DFT results

hydroxylated ($\bar{1}$11) surface of monoclinic ZrO$_2$, with 4.5 bridging OH groups per nm², reaction HfCp2Me2 → Hf(C5H5)2Me* + Me* (HfCp2Me2 = bis(cyclopentadienyl)dimethylhafnium), in-plane cell area 1.33 nm² by r²SCAN+rVV10 → Bader partial charge on the reacting Zr atom in the transition-state structure 2.65 e, Bader partial charge on the reacting O atom in the transition-state structure -1.29 e, Bader partial charge on the reacting Hf atom in the transition-state structure 2.22 e, Bader partial charge on the reacting C atom in the transition-state structure -0.56 e